First-principles data

## Sc8Te3Se9 (C2)
r2SCAN meta-GGA results
theoretical band gap: 0.76 eV

## MnCu<sub>4</sub>S<sub>5</sub>(100) slab (I-4), 8.1 Å thick film
DFT (PBEsol) results
theoretical band gap: 0.00 eV

## YCo<sub>4</sub>Sn<sub>6</sub> (I-42m)
OFR2 results
theoretical band gap: 0.00 eV

## Sb4SSeTe4 (Cm), sheet, 2 layers
HSE06@PBE results
theoretical band gap: 0.65 eV

## TiRu<sub>5</sub>Si<sub>4</sub> (P4/mmm)
r2SCAN+SOC results
theoretical band gap: 0.00 eV

## thallium(III) fluoride (TlF<sub>3</sub>) (Pnma)
HSEsol results
theoretical band gap: 3.24 eV

## Zn<sub>3</sub>Cd<sub>5</sub>Te<sub>8</sub> (P1)
evGW0@r2SCAN results
theoretical band gap: 1.88 eV

## MgInAsSe (R3m)
CAM-B3LYP results
theoretical band gap: 3.73 eV

## Hg<sub>4</sub>S<sub>3</sub>Te (Pmn2<sub>1</sub>)
DFT (PBEsol) results
theoretical band gap: 0.00 eV

## NiPtO<sub>3</sub>(11-20) slab (R-3), 10.3 Å thick film
PBEsol+DMFT results
remark: not the ground state
theoretical band gap: 0.00 eV

## Na<sub>3</sub>NbSe<sub>4</sub>(001) slab (I-43m), 7.4 Å thick film
r2SCAN meta-GGA results
theoretical band gap: 1.90 eV

## Mg<sub>3</sub>Zn<sub>2</sub>Sn(110) slab (P4/mmm), 9.4 Å thick film
HSE06 hybrid DFT results
theoretical band gap: 0.00 eV